* BaCaCdPAs (Cmc21), (100) surface, 8.7 Å film: HSEsol calculated direct gap Eg,dir 1.312 eV
* Sc2HfN2 (R-3m), neutral N vacancy, 35-atom cell: DFT-PBEsol average DOS within approximately ±0.4 eV of the Fermi level 0.612 states/eV per atom
* SnSTe (Imma): DFT-PBEsol formation energy -0.25 eV atom⁻¹
* NaCdAs (Pnma), (001) surface, 8.0 Å film: MVS VBM depth below vacuum 3.42 eV
* trigonal RuSrTeO6 (P312, No. 149): N12 maximum spin magnetic moment on a single atom 1.399 μ_B
* ZrTaO4 (P21/c), (001) surface, 10.5 Å film: hybrid DFT (HSE06) calculated direct gap Eg,dir 1.129 eV
* tetragonal Au5MgAs (P4/mmm, No. 123), substitutional Ni on the Au site (NiAu) (10-fold site), substituted fraction x = 1/20: DFT (r2SCAN) average DOS within approximately ±0.4 eV of the Fermi level 0.351 states/eV per atom
* rhombohedral NbTaSr3O8 (R3m, No. 160): DFT (r2SCAN) electron effective mass m* 0.44 m0
* tetragonal Mo2Si (I4/mcm, No. 140): BEEF-vdW average DOS within approximately ±0.4 eV of the Fermi level 0.765 states/eV per atom
* Ag2HgSiS3Se (Cm), (010) surface, 11.8 Å film: hybrid DFT (HSE06) average nearest-neighbour interatomic distance 2.293 angstrom, geometric slab thickness excluding atomic radii 11.60 angstrom, closest atom–atom distance 2.054 angstrom
* tetragonal Cu3TiHf (P4/nmm, No. 129): DFT-PBEsol average DOS within approximately ±0.4 eV of the Fermi level 0.505 states/eV per atom
* Ca3Pt2In3 (P-62m), (10-10) surface, 19.1 Å film: r2SCAN+SOC calculated E_gap 0.00 eV